formula  symmetry  case  method  remark  result
m-ZrO2 (110) slab in vacuum (P21/c, 8 cation layers)  -  surface loading of 1 HF for every 39 Å² of each face  PBEsol on r²SCAN+rVV10 geometries  not checked against measurements  surface energy σ (mean of both faces, relative to the crystal and free HF at 0 K) 0.45 J m⁻²; energy above the monoclinic bulk (space group P21/c), with HF referenced to the free molecule at 0 K 136.4 meV per cation; adsorption energy per HF relative to the bare film (negative if favorable) -2.211 eV
free-standing (110) slab of tetragonal (P42/nmc) Hf0.5Zr0.5O2 with 6 cation layers  -  1 NH3 adsorbed on each side of the slab per 26 Å² cell, Hf and Zr on alternating planes, indexed to a 3.6 × 3.6 × 5.2 Å bulk cell  LDA on r²SCAN+rVV10 geometries  not checked against measurements; it may have no barrier to the lower form; only metastable  surface energy σ (mean of both faces, relative to the crystal and free NH3 at 0 K) 1.09 J m⁻²; energy above the monoclinic bulk (space group P21/c), with NH3 referenced to the free molecule at 0 K 381.4 meV per cation; adsorption energy per NH3 relative to the bare film (negative if favorable) -1.802 eV
a free-standing (100) film of 8 cation layers cut from cubic (Fm-3m) HfO2  -  bare, held to its symmetry  r²SCAN+rVV10  not checked against measurements; keeps its phase only while its symmetry is held  surface energy σ (mean of both faces) 2.98 J m⁻²; energy with respect to the bulk monoclinic (P21/c) phase 793.1 meV per cation; ΔE above the lowest-energy configuration found for the same film 312 meV per cation; absolute vacuum-level difference between the two surfaces 0.00 eV
PtSi  Pnma  (101) facet, outer planes as cut: Si/Pt2/Pt/Pt at depths of 0.0/0.2/1.7/1.8 Å, axes: 5.7 × 3.6 × 6.0 Å  rev-vdW-DF2  not checked against measurements  surface energy σ (at mid-range chemical potentials) 1.78 J m⁻²; surface energy σ (Si-poor limit) 1.64 J m⁻²; surface energy σ (Si-rich limit) 1.93 J m⁻²